monoclinic LaTeO4F (C2/m, #12), neutral vacant Te site (Va_Te), 28-atom supercell | DFT (r2SCAN) | net spin moment of the cell 2 μB | largest spin moment on one atom 0.680 μB